First-principles data

hafnium oxide HfO$_2$ (Pca2$_1$), (O$_\text{i}$ + H$_\text{i}$) complex, charge -3, C1 symmetry, local vibrational mode: the 3rd highest of 4; r²SCAN; fraction of the mode's kinetic energy localized on the defect's H atom 0.87; fraction of the mode's kinetic energy localized on the defect's O atom 0.04; normalized kinetic energy distribution (KED) weight in the mode for a neighboring O atom 2.10 Å away from the defect's H 0.02
molybdenite (MoS$_2$) (P6$_3$/mmc), (C$_\text{S}$ + C$_\text{S}$) complex, 2H polytype, at the measured lattice, charge 0, D3h symmetry, local vibrational mode: the 2nd highest of 5, shared by the defect's C and C, 2-fold degenerate; r²SCAN; fraction of the mode's kinetic energy on one of the two C atoms of the defect 0.45; E$_{kin}$(atom)/E$_{kin}$(mode) for the other of the two C atoms in the defect 0.45; kinetic energy fraction of the mode localised on the largest contributor of the 3 Mo neighbours at 2.02 Å from the defect C 0.03; mode KE fraction on one Mo at 2.02 Å from defect C (2nd highest of 3 values) 0.03; mode KE fraction on one Mo at 2.02 Å from defect C (3rd highest of 3 values) 0.03
gallium nitride GaN, (In$_\text{Ga}$ + B$_\text{Ga}$) complex, charge 0, C1 symmetry, local vibrational mode: the 3rd highest of 7 found about its light atoms; r²SCAN (remark: the defect has a further local mode, which wasn't calculated; may lie within the host's longitudinal optical band); fraction of the mode's kinetic energy localized on the defect's B atom 0.29; normalized kinetic energy distribution (KED) weight in the mode for a neighboring N atom 1.62 Å away from the defect's B 0.14; normalized kinetic energy distribution (KED) weight in the mode for a neighboring N atom 1.64 Å away from the defect's B 0.12; normalized kinetic energy distribution (KED) weight in the mode for a neighboring N atom 1.68 Å away from the defect's B 0.10; kinetic energy distribution (KED) fraction for one nitrogen atom in the vicinity of the defect 0.09; polar angle θ of the displacement relative to c (defect B) 17 degrees
Ge, (B$_\text{Ge}$ + As$_\text{Ge}$) complex, at the measured lattice, charge 0, C3v symmetry, local vibrational mode: the 2nd highest of 2; r²SCAN; fraction of the mode's kinetic energy localized on the defect's B atom 0.93; normalized kinetic energy distribution (KED) weight in the mode for a neighboring As atom 2.19 Å away from the defect's B 0.03; angle between ⟨111⟩ and the displacement of the defect B atom 0 degrees
indium phosphide InP, (N$_\text{P}$ + Be$_\text{In}$) complex, charge +2, Cs symmetry, local vibrational mode: the 2nd highest of 9 found about its light atoms; r²SCAN; fraction of the mode's kinetic energy localized on the defect's Be atom 0.43; fraction of the mode's kinetic energy localized on the defect's N atom 0.29; mode KE fraction on one P (1.62 Å from defect N) 0.28; angle between ⟨100⟩ and the displacement of the defect Be atom 21 degrees
ordered Hf$_{0.5}$Zr$_{0.5}$O$_2$ (Pc), (V$_\text{Hf}$ + Si$_\text{Hf}$) complex, polar orthorhombic phase, Hf and Zr in alternate (001) planes, charge -4, C1 symmetry, local vibrational mode: the 2nd highest of 3, mainly a stretch of O-Si; r²SCAN; normalized kinetic energy distribution (KED) weight in the mode for a neighboring O atom 1.65 Å away from the defect's Si 0.56; fraction of the mode's kinetic energy localized on the defect's Si atom 0.31; normalized kinetic energy distribution (KED) weight in the mode for a neighboring O atom 1.66 Å away from the defect's Si 0.03
aluminum nitride AlN, (H$_\text{i}$ + Ga$_\text{Al}$) complex, charge -1, Cs symmetry, local vibrational mode: the highest of 3; r²SCAN; fraction of the mode's kinetic energy localized on the defect's H atom 0.97; polar angle θ of the displacement relative to c (defect H) 89 degrees
zinc oxide ZnO, (Sn$_\text{Zn}$ + Al$_\text{Zn}$) complex, charge +1, Cs symmetry, local vibrational mode: the 6th highest of 7, in a phonon gap; r²SCAN (remark: the structure may be metastable in r2SCAN); fraction of the mode's kinetic energy localized on the defect's Al atom 0.29; fraction of the mode's kinetic energy on an O atom 1.78 Å from the defect's Al (larger fraction of 2 such atoms) 0.13; mode kinetic energy fraction on O at 1.78 Å from the defect Al atom (lower value of 2 such neighbors) 0.12; normalized kinetic energy distribution (KED) weight in the mode for a neighboring O atom 1.79 Å away from the defect's Al 0.07; mode kinetic energy fraction on the top contributor of 3 nearby Zn atoms 0.07; fraction of the mode's kinetic energy on a nearby Zn atom (2nd largest contribution among 3 such atoms) 0.06